First-principles data

With DFT-r2SCAN, we obtain for Lu2Pd2Si [Immm, no. 71] a volume of 19.1 Å³/atom.
With HISS, we obtain for ZnGa2S2Te2 [C2] an incompressibility of 45 GPa.
With DFT-r2SCAN, we obtain for Al6P3AsSb2 [P3m1, no. 156] (uniaxial strain ε = -0.5% along [0001]) a volume of 23.6 Å³/atom.
Calculations on SrCO3 [R3m] (-2.25% biaxial strain in the (11-20) plane, other dimensions held) with DFT-HSE06 yield a calculated Eg^dir of 6.582 eV, a strain energy Es of 6.656 meV per atom and an average in-plane stress (tensile positive) of -3.295 GPa.